DFT results

* SnCl4/CoSi2(111), clean surface, Si-Co-Si trilayer termination, coverage 0.91 per nm², reacted: split into SnCl2 (on Co and Si) and 2 × Cl (on Co and Si), 2 Sn-Cl bonds opened: r2SCAN+rVV10 (remark: not checked against measurements; other products may be lower) reactive adsorption energy from the gas (negative if exothermic) -3.29 eV
* monoclinic As2Se3, molybdenum-for-arsenic substitution (Mo_As), 4e site, 3-fold Se coordination, ⟨d⟩ = 2.43 Å: DD-RSH-CAM (remark: a lower state may be missing) zero phonon line (electron capture at charge +1) 1.74 eV, relaxation energy (electron capture at charge +1) 0.40 eV, mean phonon energy (electron capture at charge +1) 22 meV, lower bound on the Huang Rhys factor (electron capture at charge +1) 18.3, classical barrier to nonradiative capture (electron capture at charge +1) 1.10 eV, emission peak if radiative (electron capture at charge +1) 1.33 eV